According to r2SCAN, SrNi3Au2 (P6/mmm) has an interband contribution to ε$_2$ at 0.5 eV of 65, an interband contribution to ε$_2$ at 0.75 eV of 27, an interband contribution to ε$_2$ at 1 eV of 27, an interband contribution to ε$_2$ at 1.25 eV of 26, an interband contribution to ε$_2$ at 1.5 eV of 26 and an interband contribution to ε$_2$ at 2 eV of 17.